DFT results

Calculations on the (100) surface of elpasolite Rb2KBiF6 (top layer F, then 2 Rb, from the bulk band edges) with DFT-HSE06 yield an electron affinity of 0.5 eV.
With DFT-HSE06, we obtain for the (100) surface of Mg2Zn3SeS4 (space group I-4m2) (ending in Mg2Zn3SeS4 over Mg2Zn3SeS4, from the bulk band edges) an electron affinity of 3.3 eV.
Calculations on the (010) surface of GaAl2P3 (space group Cc) (top layer GaAlP2, then Al2P2, from the bulk band edges) with DFT-r2SCAN yield an electron affinity of 3.9 eV.
Calculations on the (110) surface of In2Ti2O7 (space group C2/m) (ending in O over O and In, from the bulk band edges) with DFT-HSE06 yield an electron affinity of 3.6 eV.
When CdS (wurtzite, P63mc) is measured, the electron affinity is 4.73 eV. Calculations on the (11-20) surface of CdS (space group P6_3mc) (top layer CdS, then CdS, from the bulk band edges) with DFT-HSE06 yield an electron affinity of 4.5 eV.
With r2SCAN+rVV10, we obtain for the (100) surface of Cd(NH3)2B6O10N2H6 (space group Fdd2) (top layer O (out of CdN2O2), then B (out of NH3BO), O, B, a half layer of H, a half layer of O, a half layer of H, NH3O (out of NH3BO), HB, CdN2O (out of CdN2O2) and HB, from the bulk band edges) an electron affinity of 2.6 eV.
With r2SCAN+rVV10, we obtain for the (11-1) surface of Cu2CdGeTe2Se2 (space group C2) (top layer CdTeSe, then Ge, from the bulk band edges) an electron affinity of 5.1 eV.
With DFT-HSE06, we obtain for the (001) surface of Cd3BeTe4 (space group I-42m) (top layer a half layer of Cd, then 2 Te, from the bulk band edges) an electron affinity of 3.3 eV.
With DFT-r2SCAN, we obtain for the (102) surface of stannite-type Cu2MgSnS4 (top layer Cu2MgSnS4, then Cu2MgSnS4, from the bulk band edges) an electron affinity of 4.8 eV.
With r2SCAN+U, we obtain for the (131) surface of LiLa4NiO8 (space group Cmmm) (top layer a half layer of O, then 2 La, from the bulk band edges) an electron affinity of 3.4 eV.
With r2SCAN+rVV10, we obtain for the (021) surface of montroydite (HgO) (space group Pnma) (ending in O over 2 Hg, from the bulk band edges) an electron affinity of 4.7 eV.
With DFT-r2SCAN, we obtain for the (001) surface of AgMg2GaS4 (space group I-42m) (ending in half a plane of Mg over 2 S, from the bulk band edges) an electron affinity of 4.7 eV.
With DFT-r2SCAN, we obtain for the (001) surface of Cu2FeSnS4 (space group I-42m) (top layer a half layer of Cu, then 2 S, from the bulk band edges) an electron affinity of 4.4 eV.
With DFT-r2SCAN, we obtain for the (100) surface of half-Heusler HfRhSb (top layer a half layer of Rh, then HfSb, from the bulk band edges) an electron affinity of 3.0 eV.
With r2SCAN+rVV10, we obtain for the (101) surface of MgZnSn2As4 (space group I-4) (ending in half a plane of As over Mg, from the bulk band edges) an electron affinity of 3.9 eV.
With r2SCAN+rVV10, we obtain for the (20-1) surface of Cd3Tl2Sb3 (space group C2/m) (top layer Tl, then Cd, from the bulk band edges) an electron affinity of 4.0 eV.
With DFT-HSE06, we obtain for the (01-1) surface of BaMnP2O7 (space group P-1) (ending in O over O and Ba, from the bulk band edges) an electron affinity of 0.5 eV.
Calculations on the (100) surface of RbLaF4 (space group Pnma) (ending in half a plane of F over F, from the bulk band edges) with DFT-r2SCAN yield an electron affinity of 1.3 eV.
Calculations on the (101) surface of stannite Cu2CdGeSe4 (space group I-42m) (ending in half a plane of Cd over Se, from the bulk band edges) with DFT-r2SCAN yield an electron affinity of 4.7 eV.
Calculations on the (01-1) surface of GaV2O5 (space group P-1) (top layer Ga, then a half layer of O, O and V, from the bulk band edges) with DFT-HSE06 yield an electron affinity of 4.7 eV.
With DFT-HSE06, we obtain for the (10-11) surface of SrAs2O6 (space group P63/mcm) (ending in O over O and As, from the bulk band edges) an electron affinity of 3.5 eV.
With DFT-HSE06, we obtain for the (001) surface of PbS3 (space group P2_1/m) (top layer Pb, then S, from the bulk band edges) an electron affinity of 3.9 eV.
Calculations on the (001) surface of Bi3NbO7 (space group C222_1) (top layer Bi2O3, then O, from the bulk band edges) with DFT-r2SCAN yield an electron affinity of 2.4 eV.
When BaTiO3 (phase not stated) is measured, the electron affinity is 3.82 eV (conduction band minimum relative to vacuum). With DFT-HSE06, we obtain for the (110) surface of cubic BaTiO3 (space group Pm-3m) (top layer a half layer of O, then BaTiO, from the bulk band edges) an electron affinity of 3.7 eV.
Calculations on the (110) surface of Cd2TeSe (space group I-42d) (top layer Cd, then TeSe, from the bulk band edges) with DFT-HSE06 yield an electron affinity of 4.5 eV.
Calculations on the (001) surface of MnMo2F12 (space group P-1) (top layer F, then F and F, from the bulk band edges) with r2SCAN+U+rVV10 yield an electron affinity of 6.0 eV.
Calculations on the (101) surface of In2SnTe (space group I-42d) (top layer a half layer of In, then Sn, from the bulk band edges) with DFT-HSE06 yield an electron affinity of 4.1 eV.
Calculations on the (10-10) surface of MoN2 (space group P6_3/mmc) (top layer Mo, then 4 N, from the bulk band edges) with DFT-HSE06 yield an electron affinity of 2.9 eV.
Experiment gives AlSb (zincblende, F-43m) an electron affinity of 3.6 eV (300 K). Calculations on the (11-20) surface of wurtzite AlSb (space group P6_3mc) (top layer AlSb, then AlSb, from the bulk band edges) with DFT-HSE06 yield an electron affinity of 3.4 eV.
With DFT-r2SCAN, we obtain for the (100) surface of YOF (space group Pnma) (top layer F, then Y, from the bulk band edges) an electron affinity of 1.6 eV.
Calculations on the (11-20) surface of BiScV2O8 (space group P-3m1) (top layer 2 O, then BiScV2O4, from the bulk band edges) with DFT-HSE06 yield an electron affinity of 4.8 eV.
With DFT-HSE06, we obtain for the (01-1) surface of C10H12CdN4O4 (space group P-1) (top layer H, then H (out of CONH), C, H, CO (out of C3O), O (out of CONH), H, Cd and N, from the bulk band edges) an electron affinity of 1.4 eV.